Computed values

Calculations on a neutral vacant S site in Ga2SSe2 (space group No. 9) (30-atom supercell, referenced to the pure elements) with optB88-vdW (remark: doubtful: it includes the strain energy of another functional's geometry) yield a formation energy of 1.66 eV.
Calculations on a neutral vacant N site (site 8 of 8) in ordered In0.25Ga0.125Al0.625N (space group No. 8) (32-atom supercell, referenced to the pure elements) with PBEsol yield a formation energy of 4.36 eV.